Simulation summary

Compound, Space group, Case, Method, Remark, Result
rhombohedral holmium oxyfluoride, -, -, DFT-HSE06, 4f levels left out, theoretical minimum direct energy gap 6.80 eV
K6CuBiO2, Cmmm, -, r2SCAN+rVV10, -, calculated density 3.23 g/cm3; E_hull (compound itself excluded from the hull) 7 meV/atom; cohesive energy (E_coh) 2.72 eV atom⁻¹
SiBS3, P-3, -, DD-r2SCANH, -, difference between the lowest direct and fundamental band gaps (E_dir − E_g) in DD-r2SCANH 0.44 eV
CsKMg(CO3)2, R-3m, -, HSE06+D3, -, theoretical minimum direct energy gap 5.91 eV; calculated density 3.56 g/cm3; E_hull (compound itself excluded from the hull) 22 meV/atom
Li2HfBr6, R-3, -, DFT-HSE06, -, theoretical minimum direct energy gap 4.47 eV
samarium tantalate (SmTaO4), C2/c, -, DFT-r2SCAN, 4f moments left out, magnetic moment per atom 0.00 μ_B/atom
AcPt2Si2, P4/nmm, (111) surface, DFT-r2SCAN, -, surface energy 1.15 J/m^2
"arsenic-doped MoS2 with a dopant concentration of 10^18.35 cm⁻³, grown at 1000 °C and anion share 1", -, -, HSE06 with charged-cell correction, -, acceptor energy level 0.162 eV